Simulation summary

[ωB97M-V//ωB97X-D3(BJ)] gaseous TiCl2(NH2)⁻, triplet, anion of: amidodichlorotitanium (remark: the singlet is spin-contaminated, so the true gap may differ much): electronic energy of the singlet state with respect to the triplet state = 0.18 eV
[RPBE ΔSCF on r²SCAN+rVV10 geometries] bare NiSi(010), in the setting Pnma, whose b is the shortest axis, surface Si atom (bonded to 4 Ni and Si, and to Cl and Zr of the adsorbate; level with the adsorbate-free surface's top heavy atom) beside intact adsorbed ZrCl4, coverage 0.89 per nm² (remark: its lab check passed, but had no case like this; the thin slab distorts; the surface is metastable, as it has a lower form; a bond of the surface opens): BE(Si 2p3/2) relative to the Fermi edge with single-line experimental calibration = 99.98 eV, XPS chemical shift of Si 2p3/2 from the substrate component = 0.30 eV
[r²SCAN + T-matrix and Boltzmann transport] 4H-SiC (space group P6₃mc, hexagonal), interstitial O (Oᵢ), 4H polytype, neutral, 1e20 defects/cm³, averaged over directions (remark: this method missed its lab check; rough, as an atom is too loosely held to be harmonic; its structure depends on the supercell's size): lattice thermal conductivity at room temperature with defect scattering from force-constant changes only (defect mass neglected) = 278 W m-1 K-1
[HSE06 on r²SCAN geometries] amorphous InGaZnO4, O atom (bonded to 2 In and 2 Ga; 2.43 Å from the defect) at interstitial H (charge +1; as a hydroxyl; nearest metals Zn at 2.2 Å, Ga at 2.3 Å, In at 2.4 Å, In at 2.6 Å and Zn at 2.7 Å) (remark: such values missed their lab check; a learned potential made the glass): oxygen-17 quadrupolar coupling C_Q = 2.70 MHz
[RPBE] Cl substituting for Si at the (114)[1-10] symmetric tilt grain boundary in C11b WSi2, one solute atom per 0.82 nm² (remark: not checked against measurements): ΔW_sep per solute atom (Rice-Wang), solute at the most stable site of either fracture surface, negative for embrittlement = -3.84 eV
[PBEsol at r²SCAN's lattice] monoclinic HfO₂, N-Sn pair (N_{O}–Sn_{Hf}), charge +4, at a 3-fold site of O, C1 symmetry, local vibrational mode: the 2nd highest of 2, an asymmetric O-N-O stretch (remark: its lab check passed, but had no case like this): wave number within the harmonic approximation = 914 cm⁻¹
[DFT-HSE06] sinoite (Si₂ON₂), interstitial Cl (Clᵢ) (remark: a lower state may be missing; the host's gap may be too narrow; this method missed its lab check): (+/0) thermodynamic transition level above the valence band edge = 1.55 eV, (+/0) thermodynamic transition level below the conduction band edge = 5.05 eV, (0/−) thermodynamic transition level above the valence band edge = 1.82 eV, (0/−) thermodynamic transition level below the conduction band edge = 4.78 eV
[DFT-r2SCAN] CaF2-type CoSi₂, Al-for-Si substitution (Al_{Si}) (remark: not checked against measurements): relaxation volume ΔV_rel = 3.1 Å^3, slope of the defect formation energy versus biaxial strain in the (001) plane (tensile positive) = -31 meV/%, strain derivative of the defect formation energy under uniaxial tension along [100] = -10 meV/%